Computed values

formula	system	method	remark	charge state stable throughout the band gap of Si0.25Ge0.75 [e]
normal Si–Si bond plus one extra O atom near the interface of SiO2 with strain-relaxed Si0.25Ge0.75(001)	z = 0.7 Å into Si0.25Ge0.75, with z = 0 at interface 2	DFT-r2SCAN	one site in one model; shallow levels aren't counted	0.00